| crystal | space group | case | method | remark | result |
|---|---|---|---|---|---|
| ordered CaAu5Al0.5Ga0.5 | P-4m2 | - | DFT-HSE06 | doubtful: it includes the strain energy of another functional's geometry | energy of mixing from CaAu5Ga and CaAu5Al in the I-4m2 structure -0.983 meV/atom |
| rhombohedral BiFeO3 | - | Se substitutional on Fe (SeFe), sublattice concentration 1/8 | DFT-r2SCAN | - | lattice constant a 5.621 Å; lattice constant c 14.18 Å; mean distance from the doped site to its 6 nearest neighbours 2.118 Å; change in volume per atom 3.833 % |